{"formula": "zinc-blende gallium monophosphide", "case": "phosphorus vacancy, net spin moment: 1 μB for charge 0, 0 μB for charge -1", "xc": "HISS", "remark": "one charge is never the lowest (negative U); this method missed its lab check", "trap level E_t − E_v (0/-) [eV]": 1.37, "trap depth E_c − E_t (0/-) [eV]": 1.17}
{"formula": "wurtzite aluminium nitride", "sg": "P6_3mc, hexagonal", "case": "arsenic-for-nitrogen substitution, net spin moment: 1 μB for charge +3, 2 μB for charge +2", "xc": "DD-r2SCAN", "remark": "the spin is unsure", "trap level E_t − E_v (3+/2+) [eV]": 0.76, "trap depth E_c − E_t (3+/2+) [eV]": 5.88}
{"formula": "ZnInGaO4 (IGZO)", "sg": "R3m, rhombohedral", "case": "rhodium-for-indium substitution", "xc": "HSE06 hybrid DFT", "remark": "less sure for a partly filled d or f shell; a charge may not be stable; the host's gap may be too narrow", "trap level E_t − E_v (2+/+) [eV]": 0.15}
{"formula": "Ge4Se3S", "sg": "P-1", "case": "Pd on Ge's site, an ordered alloy, on the 2i site with 1 S + 2 Se neighbours at a mean 2.53 Å", "xc": "DD-RSH-CAM", "remark": "may be too deep; less sure for a partly filled d or f shell", "trap level E_t − E_v (0/-) [eV]": 0.47, "trap depth E_c − E_t (0/-) [eV]": 0.94, "trap level E_t − E_v (-/2-) [eV]": 0.89, "trap depth E_c − E_t (-/2-) [eV]": 0.52}
{"formula": "α-Al2O3", "sg": "R-3c", "case": "Si on O's site", "xc": "DD-RSH-CAM", "remark": "the host's gap may be too wide", "trap level E_t − E_v (3+/+) [eV]": 6.14, "trap depth E_c − E_t (3+/+) [eV]": 3.85}
{"formula": "single interstitial Co atom in a-Y2Si2O7", "case": "cell average, taking the minimum-energy configuration from each cell", "xc": "r2SCAN meta-GGA", "remark": "not checked against measurements; a learned potential made the glass", "trap level E_t − E_v (3+/2+) [eV]": 0.41, "trap level E_t − E_v (2+/+) [eV]": 2.72, "trap level E_t − E_v (+/-) [eV]": 3.52}
{"formula": "beta-trisilicon tetranitride", "case": "nitrogen vacancy adjacent to a phosphorus-for-silicon substitution, N site type: 3 × Si at mean 1.74 Å, spin polarization 0 μB at q = 0 and 1 μB at q = -1", "xc": "HISS", "remark": "one charge is never the lowest (negative U); this method missed its lab check", "trap level E_t − E_v (0/-) [eV]": 4.95, "trap depth E_c − E_t (0/-) [eV]": 1.67}
{"formula": "Ti_ad on free-standing ML 2H-WSe2 at 2% tensile biaxial strain", "xc": "HSE06 hybrid DFT", "remark": "such values missed their lab check", "trap level E_t − E_v (+/0) [eV]": 0.52, "trap depth E_c − E_t (+/0) [eV]": 1.27, "defect level ε(+1/0) with respect to the vacuum level [eV]": -5.04}
{"formula": "3R-moly disulfide", "sg": "R3m, rhombohedral", "case": "bismuth-for-molybdenum substitution", "xc": "G0W0 from r2SCAN + r2SCAN+rVV10 relaxation energies", "remark": "spin-orbit coupling matters here, and is left out; a charge may not be stable; not converged with the cell's size; not checked against measurements", "trap level E_t − E_v (-/2-) [eV]": 1.13}
{"formula": "MgO", "sg": "Fm-3m", "case": "Tc on Mg's site, net spin 2 μB at charge +3 and 3 μB at charge +2", "xc": "HSE06 hybrid DFT", "trap level E_t − E_v (3+/2+) [eV]": 0.16, "trap depth E_c − E_t (3+/2+) [eV]": 6.37}
{"formula": "tetragonal PbTiO3", "sg": "P4mm", "case": "vanadium (V, which isn't a vacancy) on Ti's site", "xc": "G0W0 from r2SCAN + r2SCAN relaxation energies", "remark": "less sure for a partly filled d or f shell; the host's gap is unsure; not converged with the cell's size; not checked against measurements", "trap level E_t − E_v (+/0) [eV]": 1.65}
{"formula": "single interstitial Co atom in a-Al3O3N", "case": "cell average, taking the minimum-energy configuration from each cell", "xc": "r2SCAN+rVV10 on r2SCAN geometries", "remark": "not checked against measurements; a learned potential made the glass", "trap level E_t − E_v (3+/2+) [eV]": 0.40, "trap level E_t − E_v (2+/+) [eV]": 1.22, "trap level E_t − E_v (+/0) [eV]": 2.96, "trap level E_t − E_v (0/-) [eV]": 3.52}